First-principles data

We ran r2SCAN on Mg3Au4In4 in Immm and found that its ⟨q_Bader⟩(Mg) is 1.59 e, its ⟨q_Bader⟩(Au) is -1.52 e and its ⟨q_Bader⟩(In) is 0.33 e.
We ran r2SCAN on Ba2Pd4ZnIn3 in P-4m2 and found that its ⟨q_Bader⟩(Ba) is 1.29 e, its ⟨q_Bader⟩(Pd) is -0.87 e, its ⟨q_Bader⟩(Zn) is 0.13 e and its ⟨q_Bader⟩(In) is 0.26 e.
We ran r2SCAN on V3Ru4Ga in Pmmm and found that its ⟨q_Bader⟩(V) is 1.15 e, its ⟨q_Bader⟩(Ru) is -0.96 e and its ⟨q_Bader⟩(Ga) is 0.41 e.
We ran r2SCAN on BaIn3 in Cmcm and found that its ⟨q_Bader⟩(Ba) is 1.17 e and its ⟨q_Bader⟩(In) is -0.39 e.
When LaAgAl in C2/m is calculated with r2SCAN, the ⟨q_Bader⟩(La) is 1.39 e, the ⟨q_Bader⟩(Ag) is -1.23 e and the ⟨q_Bader⟩(Al) is -0.16 e.
We ran r2SCAN on RbK3Cd2Pb2 in Pm and found that its ⟨q_Bader⟩(Rb) is 0.69 e, its ⟨q_Bader⟩(K) is 0.73 e, its ⟨q_Bader⟩(Cd) is -0.28 e and its ⟨q_Bader⟩(Pb) is -1.15 e.
When Lu5Si3O in I4/mcm is calculated with r2SCAN, the ⟨q_Bader⟩(Lu) is 1.55 e, the ⟨q_Bader⟩(Si) is -2.10 e and the ⟨q_Bader⟩(O) is -1.46 e.
We ran r2SCAN on Pd6Cu5Ge in Cmmm and found that its ⟨q_Bader⟩(Pd) is -0.29 e, its ⟨q_Bader⟩(Cu) is 0.24 e and its ⟨q_Bader⟩(Ge) is 0.53 e.
We ran r2SCAN+U on Cu2RhF6 in Pnnm and found that its ⟨q_Bader⟩(Cu) is 1.18 e, its ⟨q_Bader⟩(Rh) is 1.64 e and its ⟨q_Bader⟩(F) is -0.67 e.
We ran r2SCAN on YHfIn6 in P4/mmm and found that its ⟨q_Bader⟩(Y) is 1.46 e, its ⟨q_Bader⟩(Hf) is 1.11 e and its ⟨q_Bader⟩(In) is -0.43 e.
When CsAgBrF in P63mc is calculated with r2SCAN+rVV10, the ⟨q_Bader⟩(Cs) is 0.87 e, the ⟨q_Bader⟩(Ag) is 0.53 e, the ⟨q_Bader⟩(Br) is -0.58 e and the ⟨q_Bader⟩(F) is -0.83 e.
We ran r2SCAN on La3Mg7In4 in C2/m and found that its ⟨q_Bader⟩(La) is 1.26 e, its ⟨q_Bader⟩(Mg) is 1.02 e and its ⟨q_Bader⟩(In) is -2.73 e.
We ran r2SCAN+rVV10 on Ba2YUS6 in P21/c and found that its ⟨q_Bader⟩(Ba) is 1.53 e, its ⟨q_Bader⟩(Y) is 2.02 e, its ⟨q_Bader⟩(U) is 2.19 e and its ⟨q_Bader⟩(S) is -1.21 e.
We ran r2SCAN on GeTaS2 in P63/mmc and found that its ⟨q_Bader⟩(Ge) is 0.34 e, its ⟨q_Bader⟩(Ta) is 1.67 e and its ⟨q_Bader⟩(S) is -1.01 e.
We ran r2SCAN+rVV10 on BaCaHgBi2 in Cmc21 and found that its ⟨q_Bader⟩(Ba) is 1.29 e, its ⟨q_Bader⟩(Ca) is 1.39 e, its ⟨q_Bader⟩(Hg) is -0.46 e and its ⟨q_Bader⟩(Bi) is -1.11 e.
When Y2Pd3Au4 in C2/m is calculated with r2SCAN, the ⟨q_Bader⟩(Y) is 1.80 e, the ⟨q_Bader⟩(Pd) is -0.41 e and the ⟨q_Bader⟩(Au) is -0.59 e.
We ran r2SCAN on VAs in P-6m2 and found that its ⟨q_Bader⟩(V) is 1.04 e and its ⟨q_Bader⟩(As) is -1.04 e.
When Zr in Ibam is calculated with r2SCAN, the ⟨q_Bader⟩(Zr) is 0.00 e.
When HfTiMnIn in P4mm is calculated with r2SCAN, the ⟨q_Bader⟩(Hf) is 0.90 e, the ⟨q_Bader⟩(Ti) is 0.97 e, the ⟨q_Bader⟩(Mn) is -0.96 e and the ⟨q_Bader⟩(In) is -0.91 e.
We ran r2SCAN on Mg4PdPt15 in P4/mmm and found that its ⟨q_Bader⟩(Mg) is 1.66 e, its ⟨q_Bader⟩(Pd) is 0.18 e and its ⟨q_Bader⟩(Pt) is -0.46 e.
We ran r2SCAN on La3NiAl5 in P-62m and found that its ⟨q_Bader⟩(La) is 1.19 e, its ⟨q_Bader⟩(Ni) is -1.35 e and its ⟨q_Bader⟩(Al) is -0.45 e.
We ran r2SCAN on Mn2Pd3Ge in C2/m and found that its ⟨q_Bader⟩(Mn) is 0.86 e, its ⟨q_Bader⟩(Pd) is -0.61 e and its ⟨q_Bader⟩(Ge) is 0.12 e.
When BaCaCuS3 in C2/m is calculated with r2SCAN, the ⟨q_Bader⟩(Ba) is 1.50 e, the ⟨q_Bader⟩(Ca) is 1.50 e, the ⟨q_Bader⟩(Cu) is 0.57 e and the ⟨q_Bader⟩(S) is -1.19 e.
When RhPdPtSn in F-43m is calculated with r2SCAN, the ⟨q_Bader⟩(Rh) is -0.26 e, the ⟨q_Bader⟩(Pd) is -0.10 e, the ⟨q_Bader⟩(Pt) is -0.61 e and the ⟨q_Bader⟩(Sn) is 0.98 e.
We ran r2SCAN on BaCoIn4 in Pmma and found that its ⟨q_Bader⟩(Ba) is 1.18 e, its ⟨q_Bader⟩(Co) is -0.50 e and its ⟨q_Bader⟩(In) is -0.17 e.
When RbReH2Cl8 in P-1 is calculated with r2SCAN+rVV10, the ⟨q_Bader⟩(Rb) is 0.89 e, the ⟨q_Bader⟩(Re) is 2.00 e, the ⟨q_Bader⟩(H) is 0.36 e and the ⟨q_Bader⟩(Cl) is -0.45 e.
When YPd4As2 in Cmmm is calculated with r2SCAN, the ⟨q_Bader⟩(Y) is 1.85 e, the ⟨q_Bader⟩(Pd) is -0.33 e and the ⟨q_Bader⟩(As) is -0.26 e.
We ran r2SCAN on MgRuPtSn in Pmmm and found that its ⟨q_Bader⟩(Mg) is 1.63 e, its ⟨q_Bader⟩(Ru) is -0.80 e, its ⟨q_Bader⟩(Pt) is -1.42 e and its ⟨q_Bader⟩(Sn) is 0.59 e.
We ran r2SCAN on La8CoIrAu2 in P2/m and found that its ⟨q_Bader⟩(La) is 1.03 e, its ⟨q_Bader⟩(Co) is -1.83 e, its ⟨q_Bader⟩(Ir) is -2.30 e and its ⟨q_Bader⟩(Au) is -2.04 e.
When Sc4Rh2In5 in P2/m is calculated with r2SCAN, the ⟨q_Bader⟩(Sc) is 1.50 e, the ⟨q_Bader⟩(Rh) is -1.62 e and the ⟨q_Bader⟩(In) is -0.55 e.
When Hf2Co2Ag in P4/mbm is calculated with r2SCAN, the ⟨q_Bader⟩(Hf) is 1.51 e, the ⟨q_Bader⟩(Co) is -1.13 e and the ⟨q_Bader⟩(Ag) is -0.76 e.
We ran r2SCAN on RhIr3Ge4 in Pm and found that its ⟨q_Bader⟩(Rh) is -0.36 e, its ⟨q_Bader⟩(Ir) is -0.64 e and its ⟨q_Bader⟩(Ge) is 0.57 e.